DFT results

formula  symmetry  method  computed electronic band gap [eV]
Sb3AsTe3  R3m  HSE06  0.00
Ba₈In₈O₁₉  Cm  HSE06  2.54